{"compound": "monoclinic HfO2", "system": "vacancy–Ti defect pair (v(O)–Ti(Hf)), charge +1, spin 1/2, on the O site with 3 Hf at a mean 2.08 Å, about C1 symmetry, nucleus: O with 2 Hf at 2.00 to 2.10 Å and 1 Ti at 2.11 Å, 2.11 Å from the atom with the most spin", "method": "DD-PBE0 on HSE06 geometries", "isotropic ¹⁷O hyperfine coupling a [MHz]": 3.67, "axial ¹⁷O hyperfine coupling b (A∥ = a + 2b) [MHz]": -2.39, "quadrupole coupling eQVzz/h of ¹⁷O [MHz]": 1.99, "net spin on the atom (in its Voronoi cell) [electrons]": 0.017}
{"compound": "alpha-quartz SiO2", "space_group": "P3221, No. 154", "system": "interstitial Ag atom, charge +2, spin 1/2, about C2 symmetry, nucleus: O with 2 Si at 1.57 to 1.63 Å, 4.16 Å from the atom with the most spin, mean of 2 alike", "method": "HSE06", "isotropic ¹⁷O hyperfine coupling a [MHz]": -0.69, "axial ¹⁷O hyperfine coupling b (A∥ = a + 2b) [MHz]": -1.63, "quadrupole coupling eQVzz/h of ¹⁷O [MHz]": -5.31, "field-gradient asymmetry η": 0.12, "net spin on the atom (in its Voronoi cell) [electrons]": 0.009, "net p spin on the atom (in its PAW sphere) [electrons]": 0.008}